La-Ag-In-Al compound La2Ag3In4Al [P-4m2] | r2SCAN meta-GGA | interband ε2 (3 eV): 14 | interband ε2 (5 eV): 5.4
L21 GaIr2Mn | r2SCAN meta-GGA | interband ε2 (3 eV): 20 | interband ε2 (5 eV): 10
Sr-Rh-Sn compound SrRhSn5 [P4/mmm] | r2SCAN meta-GGA | interband ε2 (0.5 eV): 73 | interband ε2 (0.75 eV): 69 | interband ε2 (1 eV): 58 | interband ε2 (1.25 eV): 41 | interband ε2 (1.5 eV): 34 | interband ε2 (2 eV): 25
Y-Sc-W compound YScW4 [F-43m] | r2SCAN meta-GGA | interband ε2 (0.5 eV): 103 | interband ε2 (0.75 eV): 54 | interband ε2 (1 eV): 32 | interband ε2 (1.25 eV): 22 | interband ε2 (1.5 eV): 19 | interband ε2 (2 eV): 31
V-W-Mo compound VWMo4 [Cmmm] | r2SCAN meta-GGA | interband ε2 (3 eV): 23 | interband ε2 (5 eV): 20
Ca-Au compound CaAu2 [Imma] | r2SCAN meta-GGA | interband ε2 (3 eV): 6.9 | interband ε2 (5 eV): 5.2
Hf4Ni2PSb [Pm] | r2SCAN meta-GGA | interband ε2 (3 eV): 13 | interband ε2 (5 eV): 11
YbPd2Ge2 [I4/mmm] | r2SCAN meta-GGA | interband ε2 (3 eV): 7.7 | interband ε2 (5 eV): 5.8
LaMnRuC2 [I-4m2] | r2SCAN meta-GGA | interband ε2 (3 eV): 12 | interband ε2 (5 eV): 9.2
Ta-Nb-W compound TaNb4W3 [Pmna] | r2SCAN meta-GGA | interband ε2 (3 eV): 20 | interband ε2 (5 eV): 23
La-Ag-Au compound La2AgAu6 [P-3m1] | r2SCAN meta-GGA | interband ε2 (3 eV): 7.5 | interband ε2 (5 eV): 9.0
Ba3Au2Si4 [C2/m] | r2SCAN meta-GGA | interband ε2 (0.5 eV): 30 | interband ε2 (0.75 eV): 23 | interband ε2 (1 eV): 14 | interband ε2 (1.25 eV): 12 | interband ε2 (1.5 eV): 14 | interband ε2 (2 eV): 8.1
lanthanum gold silicide LaAuSi [P63/mmc] | r2SCAN meta-GGA | interband ε2 (0.5 eV): 19 | interband ε2 (0.75 eV): 20 | interband ε2 (1 eV): 40 | interband ε2 (1.25 eV): 30 | interband ε2 (1.5 eV): 23 | interband ε2 (2 eV): 11
Nb-Pd-Au compound Nb2Pd9Au [P4/mmm] | r2SCAN meta-GGA | interband ε2 (3 eV): 25 | interband ε2 (5 eV): 6.6
lanthanum iridium silicide LaIrSi2 [R-3m] | r2SCAN meta-GGA | interband ε2 (0.5 eV): 63 | interband ε2 (0.75 eV): 45 | interband ε2 (1 eV): 29 | interband ε2 (1.25 eV): 19 | interband ε2 (1.5 eV): 14 | interband ε2 (2 eV): 12
niobium ruthenium germanide Nb2Ru5Ge [Pbam] | r2SCAN meta-GGA | interband ε2 (0.5 eV): 53 | interband ε2 (0.75 eV): 47 | interband ε2 (1 eV): 36 | interband ε2 (1.25 eV): 32 | interband ε2 (1.5 eV): 32 | interband ε2 (2 eV): 30
Ge2PS3Y6 [C2/m] | r2SCAN meta-GGA | interband ε2 (3 eV): 7.6 | interband ε2 (5 eV): 7.0
Cu2MnO4Sb [P-3m1] | r2SCAN+U | interband ε2 (3 eV): 3.7 | interband ε2 (5 eV): 6.2
Ca-Mg-Ga compound Ca2MgGa7 [P-4m2] | r2SCAN meta-GGA | interband ε2 (3 eV): 21 | interband ε2 (5 eV): 5.5
Co4InGe6 [I-42m] | r2SCAN meta-GGA | interband ε2 (0.5 eV): 52 | interband ε2 (0.75 eV): 24 | interband ε2 (1 eV): 18 | interband ε2 (1.25 eV): 16 | interband ε2 (1.5 eV): 16 | interband ε2 (2 eV): 18
platinum telluride PtTe5 [P2/m] | r2SCAN+rVV10 | interband ε2 (3 eV): 11 | interband ε2 (5 eV): 4.4
H2NSc2 [P-3m1] | r2SCAN meta-GGA | interband ε2 (0.5 eV): 0.00 | interband ε2 (0.75 eV): 0.00 | interband ε2 (1 eV): 0.18 | interband ε2 (1.25 eV): 2.9 | interband ε2 (1.5 eV): 7.0 | interband ε2 (2 eV): 6.6
La-Zn-In-Ga compound La2Zn4In3Ga [P-4m2] | r2SCAN meta-GGA | interband ε2 (3 eV): 16 | interband ε2 (5 eV): 6.4
B2CCu2NY2 [P4mm] | r2SCAN meta-GGA | interband ε2 (3 eV): 6.5 | interband ε2 (5 eV): 5.1